First-principles data

r2SCAN+rVV10 run on CdBe2S3 [No. 43] finished: enthalpy of formation = -1.03 eV per atom
DFT-r2SCAN run on NiCd [No. 123] finished: enthalpy of formation = 0.08 eV per atom
DFT-r2SCAN run on Ca16FeSi7O32 [No. 1] finished: enthalpy of formation = -3.21 eV per atom
vdW-DF3-opt2 run on Sc(SH)S [Cmc21] finished: enthalpy of formation = -1.30 eV per atom
DFT-r2SCAN run on clinopyroxene CaMnSi2O6 finished: enthalpy of formation = -2.94 eV per atom; vs lab value: formation enthalpy -3.0546 eV/atom (clinopyroxene, 298 K)
DFT-HSE06 run on Pd6Ag2S [No. 225] finished: enthalpy of formation = -0.24 eV per atom
DFT-r2SCAN run on KNaPrNbO5 [No. 129] finished: enthalpy of formation = -2.91 eV per atom
DFT-r2SCAN run on SrAg3Sb2 [No. 12], no spin finished: enthalpy of formation = -0.38 eV per atom